Calculated properties

compound & symmetry & case & functional & a_iso(¹¹B) [MHz] & b(¹¹B) (A∥ = a + 2b) [MHz] & ¹¹B nuclear quadrupole coupling eQV_zz/h [MHz] & spin density integrated over the atom's Voronoi cell [electrons] \\
\hline
h-BN & P63/mmc & Al on B's site next to N on B's site, at the measured lattice, charge +1, spin 1/2, about C1 symmetry, nucleus: B with 3 N at 1.43 to 1.47 Å, 2.48 Å from the atom with the most spin & PBEsol on HSE06 geometries & -2.22 & -0.78 & 3.16 & 0.015 \\